formula; system; theory; remark; result
adsorbate-free Cu(111) surface; ordered monolayer of the carboxylic acid C7H6O2 (R-COOH → RCOO* + ½ H2, R = phenyl), 4.55 molecules per square nanometre, with 2 in the computational cell; r²SCAN+rVV10 on rev-vdW-DF2 geometries; "this kind of calculation missed its lab check; such changes were mostly too negative"; work function shift ΔΦ on coating -1.43 eV
clean TiN(100) surface; ordered monolayer of the thiol C11H24S (R-SH → RS* + ½ H2, R = undecyl), 4.48 molecules per square nanometre, with 2 in the computational cell; optB88-vdW on rev-vdW-DF2 geometries; "this kind of calculation missed its lab check; such changes were mostly too negative; noisy by about 0.05 eV"; work function shift ΔΦ on coating 0.92 eV
bare Mo(110); ordered monolayer of the phosphonic acid C11H25O4P (R-PO(OH)2 → RPO3H* + ½ H2, R = 11-hydroxyundecyl), 3.58 molecules per nm², 1 per cell; r²SCAN+rVV10 on rev-vdW-DF2 geometries; "this kind of calculation missed its lab check; such changes were mostly too negative"; work function shift ΔΦ on coating -2.60 eV
clean monoclinic ZrO2(-111); ordered monolayer of the phosphonic acid C8H19O3P (R-PO(OH)2 → RPO3H* + H*, R = octyl, H* on a surface anion), 4.51 molecules per square nanometre, with 2 in the computational cell; optB88-vdW on rev-vdW-DF2 geometries; "this kind of calculation missed its lab check; such changes were mostly too negative; a proton has passed between the heads, so the equation gives their average form"; vacuum level shift ΔE_vac on coating, excluding band bending -1.17 eV
clean monoclinic HfO2(-111); ordered monolayer of the phosphonic acid C2H7O3P (R-PO(OH)2 → RPO3H* + H*, R = ethyl, H* on a surface anion), 4.58 molecules per square nanometre, with 2 in the computational cell; rev-vdW-DF2; "this kind of calculation missed its lab check; such changes were mostly too negative; a proton has passed between the heads, so the equation gives their average form"; vacuum level shift ΔE_vac on coating, excluding band bending -1.36 eV
adsorbate-free W(110) surface; ordered monolayer of the alkyne C20H38 (R-C≡CH → RCC* + ½ H2, R = octadecyl), 4.72 molecules per square nanometre, with 1 in the computational cell; r²SCAN+rVV10 on rev-vdW-DF2 geometries; "this kind of calculation missed its lab check; such changes were mostly too negative"; work function shift ΔΦ on coating -1.25 eV
H-passivated Si(100)-2×1 surface with H–Si–Si–H dimers; ordered monolayer of the alkene C8H8 (Si-H* + R-CH=CH2 → Si-CH2CH2R*, R = phenyl), 3.38 molecules per square nanometre, with 2 in the computational cell; r²SCAN+rVV10 on rev-vdW-DF2 geometries; "this kind of calculation missed its lab check; such changes were mostly too negative"; vacuum level shift ΔE_vac on coating, excluding band bending -0.47 eV
bare α-Al2O3(0001) slab; ordered monolayer of the sulfonic acid C6H6O3S (R-SO3H → RSO3* + H*, R = phenyl, H* on a surface anion), 3.41 molecules per square nanometre, with 2 in the computational cell; optB88-vdW on rev-vdW-DF2 geometries; "this kind of calculation missed its lab check; such changes were mostly too negative"; vacuum level shift ΔE_vac on coating, excluding band bending -0.59 eV
clean monoclinic WO3(001); ordered monolayer of the thiol C4H10S (R-SH → RS* + H*, R = butyl, H* on a surface anion), 3.69 molecules per square nanometre, with 2 in the computational cell; rev-vdW-DF2; "this kind of calculation missed its lab check; such changes were mostly too negative; protons moved, so the layer isn't quite the equation's product"; vacuum level shift ΔE_vac on coating, excluding band bending -1.93 eV
adsorbate-free Au(111) surface; ordered monolayer of the phosphonic acid C10H6F17O3P (R-PO(OH)2 → RPO3H* + ½ H2, R = 1H,1H,2H,2H-perfluorodecyl), 2.75 molecules per square nanometre, with 1 in the computational cell; r²SCAN+rVV10 on rev-vdW-DF2 geometries; "this kind of calculation missed its lab check; such changes were mostly too negative; without the herringbone reconstruction"; work function shift ΔΦ on coating 0.92 eV
bare anatase TiO2(101); ordered monolayer of the carboxylic acid C11H5F17O2 (R-COOH → RCOO* + H*, R = 1H,1H,2H,2H-perfluorodecyl, H* on a surface anion), 3.45 molecules per nm², 2 per cell; BEEF-vdW on rev-vdW-DF2 geometries; "this kind of calculation missed its lab check; such changes were mostly too negative"; vacuum level shift ΔE_vac on coating, excluding band bending 0.65 eV
bare wurtzite ZnO(10-10); ordered monolayer of the phosphonic acid C18H39O3P (R-PO(OH)2 → RPO3H* + H*, R = octadecyl, H* on a surface anion), 2.39 molecules per square nanometre, with 2 in the computational cell; BEEF-vdW on rev-vdW-DF2 geometries; "this kind of calculation missed its lab check; such changes were mostly too negative; protons moved, so the layer isn't quite the equation's product"; vacuum level shift ΔE_vac on coating, excluding band bending -0.24 eV